Na2BrI (#74)
functional: HSEsol
theoretical smallest direct gap: 4.463 eV

Fe3B (#121), +3% biaxial (001) strain at constant perpendicular cell length
functional: HISS
theoretical band gap: 0.0 eV

KAgPtF6 (#149), +2% biaxial (0001) strain at constant perpendicular cell length
functional: PET-OMat-S (machine-learned potential)
energy relative to the unstrained cell: 3.337 meV/atom
mean in-plane stress, positive in tension: 1.361 GPa

Co2PdPtNi5 (P-1), P-1 order with 100% unlike pairs
functional: EAM (force field)
bulk modulus: 188 GPa

GeSb4Se7 (P-3m1)
functional: HSE06
theoretical smallest direct gap: 0.369 eV

Sc3RuCoGa4 (P-6), -1.6% biaxial strain in the (0001) plane
functional: MS0
theoretical band gap: 0.0 eV

K2AlF6 (#164)
functional: SevenNet-0 (machine-learned potential)
energy of formation: -2.9 eV/atom

Ba3ZrTi2O9 (#38), (001) biaxial strain, ε = -1%
functional: evGW0@r2SCAN
theoretical smallest direct gap: 4.003 eV

InNiGaF6 (P312)
functional: LDA+U
mean electron mass: 3.40 m_e

K2TiBr4I2 (#12), at a pressure of 6 GPa
functional: PBEsol
volume: 27 Å³/atom

RhAl7 (P-6m2), at 10 GPa
functional: r2SCAN
density of states within about 0.2 eV of the Fermi level: 0.309 states/eV per atom

Mg2AuAlTe4 (I-42m), on the lattice of Mg2AgAlTe4
functional: PBEsol
elastic constant C33: 55.30 GPa
elastic constant C44: 18.17 GPa
Poisson's ratio (Hill average): 0.350
longitudinal speed of sound in a polycrystal: 3.496 km/s
transverse speed of sound in a polycrystal: 1.678 km/s
elastic Debye temperature: 177.8 K

MnFe3Pd3Ni (Pmm2)
functional: mBEEF
spin polarisation near the Fermi level: -57.79 %
largest spin moment on one atom: 3.950 μB

Mg2Co2CuO5 (Amm2)
functional: PET-OMat-S (machine-learned potential)
lowest optical phonon at the zone centre (negative if imaginary): -226.8 cm⁻¹

alpha-Mg2C3
functional: PBEsol
mean electron mass: 0.45 m_e

Mo3Pt5 (#65)
functional: MEAM (force field)
remark: doubtful: it relaxed to a cell whose proportions differ from the given one's by over 8%
elastic Debye temperature: 285.6 K